DFT results

Rb2BaMgBr6 in P21/c / r²SCAN+rVV10 / quadrupole coupling size (Ba): 7.05 MHz / highest NQR line (Ba): 3.53 MHz / field gradient Vzz (Mg): 0.20 ×10²¹ V/m² / field gradient's asymmetry (Mg): 0.48 / quadrupole coupling size (Mg): 0.965 MHz / highest NQR line (Mg): 0.278 MHz
RuIr6Cu in P4/mmm / r2SCAN / quadrupole coupling size (Cu): 9.31 MHz / highest NQR line (Cu): 4.66 MHz
As₂BaCrO₈ in C2/m, no. 12 / r²SCAN+U / quadrupole coupling size (Cr): 25.0 MHz / highest NQR line (Cr): 14.3 MHz / field gradient Vzz (As): -6.15 ×10²¹ V/m² / field gradient's asymmetry (As): 0.56 / quadrupole coupling size (As): 46.2 MHz / highest NQR line (As): 24.3 MHz
C22H28CoN2O10 in P-1 / r²SCAN+rVV10 / quadrupole coupling size (Co): 123 MHz / highest NQR line (Co): 25.9 MHz
RbScGeTe3 in P21/m / r²SCAN+rVV10 / quadrupole coupling size (Sc): 3.84 MHz / highest NQR line (Sc): 0.783 MHz / field gradient Vzz (Ge): -5.89 ×10²¹ V/m² / field gradient's asymmetry (Ge): 0.45 / quadrupole coupling size (Ge): 27.9 MHz / highest NQR line (Ge): 4.58 MHz
BiCuEu in P6₃/mmc, no. 194 / r²SCAN+rVV10 / quadrupole coupling size (Cu): 29.3 MHz / highest NQR line (Cu): 14.6 MHz / field gradient Vzz (Bi): -21.2 ×10²¹ V/m² / field gradient's asymmetry (Bi): 0.00 / quadrupole coupling size (Bi): 217 MHz / highest NQR line (Bi): 36.1 MHz
K2GeI2Cl2 in I4/mmm / r²SCAN+rVV10 / quadrupole coupling size (Ge): 19.7 MHz / highest NQR line (Ge): 3.29 MHz / field gradient Vzz (I): 22.4 ×10²¹ V/m² / field gradient's asymmetry (I): 0.00 / quadrupole coupling size (I): 372 MHz / highest NQR line (I): 112 MHz
Ag₂F₁₂OZr₃ in R3̄m, no. 166 / r2SCAN / quadrupole coupling size (O): 0.105 MHz / highest NQR line (O): 0.031 MHz
UPdGe in Pnma / r2SCAN / quadrupole coupling size (Ge): 18.0 MHz / highest NQR line (Ge): 2.98 MHz
K₂Pu₂Se₆Zr in C2/m, no. 12 / r²SCAN+rVV10 / quadrupole coupling size (Zr): 4.04 MHz / highest NQR line (Zr): 1.10 MHz
NbRh₆Zr in P6₃/mmc, no. 194 / r2SCAN / quadrupole coupling size (Nb): 21.6 MHz / highest NQR line (Nb): 3.60 MHz
double perovskite CaO₆Sr₂Te / r2SCAN / quadrupole coupling size (Ca): 0.392 MHz / highest NQR line (Ca): 0.083 MHz / field gradient Vzz (Te): -0.63 ×10²¹ V/m² / field gradient's asymmetry (Te): 0.80
La2Pd3InSi4 in P-4m2 / r2SCAN / quadrupole coupling size (In): 130 MHz / highest NQR line (In): 21.7 MHz
MgPd₂Zn₂Zr in P3̄m1, no. 164 / r2SCAN / quadrupole coupling size (Zr): 15.8 MHz / highest NQR line (Zr): 4.74 MHz / field gradient Vzz (Pd): 8.24 ×10²¹ V/m² / field gradient's asymmetry (Pd): 0.00 / quadrupole coupling size (Pd): 132 MHz / highest NQR line (Pd): 39.5 MHz
Li3SrMnN3 in R-3 / r2SCAN / quadrupole coupling size (Sr): 37.2 MHz / highest NQR line (Sr): 6.20 MHz / field gradient Vzz (Mn): 0.65 ×10²¹ V/m² / field gradient's asymmetry (Mn): 0.00 / quadrupole coupling size (Mn): 5.16 MHz / highest NQR line (Mn): 1.55 MHz
Bi₂SbY₃ in P3̄m1, no. 164 / r²SCAN+rVV10 / quadrupole coupling size (Sb): 6.73 MHz / highest NQR line (Sb): 2.02 MHz